Task: estimate the HSE06 result for neutral Sn on the Ti site (SnTi) (site 2 of 2) in orthorhombic Ti2NbSn (Ama2, #40) (32-atom host supercell).
Answer: density of states within about 0.4 eV of the Fermi level 0.867 states/eV per atom